Calculated properties

[DFT-PBE] ordered Ga0.5Al0.5N [Pmn21], -1.2% uniaxial strain along [100]: effective mass of electrons = 0.25 m0
[DFT-PBEsol] ScBi2FeO6 [R3], -1.2% uniaxial strain along [0001] (remark: doubtful): effective mass of electrons = 3.48 m0
[DFT-r2SCAN] Al2B3N4P [Imm2] (remark: doubtful): effective mass of electrons = 0.51 m0
[DFT (LDA)] ordered Sn0.5Ge0.5Te, freestanding sheet, +1% biaxial strain in its plane (remark: doubtful): effective mass of electrons = 0.12 m0
[DFT-r2SCAN] ordered Mg0.5Zn0.5O [Pmc21], -0.8% uniaxial strain along [100]: effective mass of electrons = 0.30 m0
[RPBE+D3] defect chalcopyrite CdAl2Te4, +1.5% biaxial strain in the (001) plane (remark: doubtful): effective mass of electrons = 0.25 m0
[GFN1-xTB (tight binding)] B5NP4 [Cm]: effective mass of electrons = 0.93 m0
[DFT-r2SCAN] ordered HTa0.5Nb0.5O3 [R-3]: effective mass of electrons = 0.57 m0
[SCAN] orthorhombic ZnSiN2: effective mass of electrons = 0.32 m0
[PBEsol+D3(BJ)] ordered In0.75Al0.25P0.875As0.125 [P3m1]: effective mass of electrons = 0.08 m0
[DFT-r2SCAN] ScCl3, sheet, on the lattice of FeCl3: effective mass of electrons = 1.71 m0
[DFT-r2SCAN] Ba2ZrSnO6 [Fm-3m]: effective mass of electrons = 0.45 m0
[LDA (VWN)] MgAl2SiO6 [P-3m1], +1.5% biaxial strain in the (0001) plane: effective mass of electrons = 0.45 m0
[revPBE] BiSbI6, freestanding sheet: effective mass of electrons = 0.67 m0
[DFT-PBE] columbite TiO2 (remark: doubtful): effective mass of electrons = 2.02 m0 [expt.: TiO2 (anatase, I41/amd): electron mass = 1 m_e (smallest effective mass, slightly oxygen-deficient)]
[PBE+D3(BJ)] ordered Cd0.5Zn0.5Al2O4 [Cm]: effective mass of electrons = 0.35 m0